AcCsSeS [P2/m]
functional: PBEsol+SOC
computed band gap: 2.2 eV

Li2HgSnSeTe3 [Cm]
functional: GW (G0W0 from r2SCAN)
computed band gap: 1.5 eV

MgZn3S2Se2 [R3m], +1% uniaxial strain along [0001], other dimensions held
functional: M06-HF
computed band gap: 7.7 eV

Ga3InTeSe2S [Cm]
functional: HSE06+D3(BJ)
computed band gap: 1.5 eV

GaNi8 [I4/mmm]
functional: r2SCAN+rVV10
computed band gap: 0.0 eV

MnP-type NiGe, biaxially strained by -0.8% in the (010) plane
functional: HSE
computed band gap: 0.0 eV

2H-AuAlO2 [P63/mmc]
functional: GAM
computed band gap: 0.8 eV

L12-ordered AgCu3
functional: LDA
computed band gap: 0.0 eV

AuLaSi2 [R-3m]
functional: HSE
computed band gap: 0.0 eV

Mo3N [P-6m2]
functional: PBEsol+DMFT
computed band gap: 0.0 eV

AlCuCOCl4 [P-1], [100] axis strained by +1%, remaining dimensions unchanged
functional: ωB97X
remark: doubtful: the cell may not be fully relaxed
computed band gap: 10.8 eV

Hg2SnTeSSe [P2_1]
functional: HSE12
computed band gap: 1.7 eV

RbKCd2As2 [C2/m]
functional: HSE
computed band gap: 0.4 eV

ordered In0.875Al0.125 [P-6m2]
functional: GGA-PBEsol
computed band gap: 0.0 eV

MgCdZnSe3 [R3m]
functional: HSE
computed band gap: 2.1 eV

zinc-blende CdSe, biaxially strained by -1.5% in the (111) plane
functional: PBE0
computed band gap: 1.9 eV
lab value: unstrained CdSe (sphalerite, F-43m): band gap = 1.7 eV (300 K, direct)

Al5P3Sb2 [R3m], -3% biaxial strain in the (10-10) plane
functional: GGA-PBEsol
computed band gap: 0.0 eV

InSiTe2S [C2], at p = 0.5 GPa
functional: r2SCAN+D3(BJ)
computed band gap: 0.8 eV

Zr2AlC MAX phase [P63/mmc]
functional: HSE
computed band gap: 0.0 eV

GaCaBa [P4/nmm]
functional: HSEsol+SOC
computed band gap: 0.0 eV

In2LuTe2S2 [Cm]
functional: r2SCAN+SOC
computed band gap: 0.0 eV

ordered Hg0.6Zn0.4Se [R3m]
functional: HSE
computed band gap: 0.4 eV

SnI2 [P3m1], under +3.38% shear between [0001] and [1-100]
functional: r2SCAN+rVV10
computed band gap: 2.0 eV
lab value: unstrained SnI2 (C2/m): band gap = 2.4 eV

Al4Zn3Sr2Si [P-4m2]
functional: HSE
computed band gap: 0.0 eV